- AuCu2Ba4 [P-1], ordered C2/m structure: BEEF-vdW computed band gap 0.00 eV
- CdSe [I-43m]: GW (G₀W₀@HSE06) computed band gap 2.41 eV [experiment: CdSe (P63mc): band gap = 1.8 eV (295 K)]
- hexagonal delafossite CuScO2: GLLB-SC computed band gap 4.37 eV [experiment: CuScO2 (phase not stated): band gap = 3.5 eV]
- TiTe3Se [Ama2], on the lattice of HfTe3Se: mTASK computed band gap 0.00 eV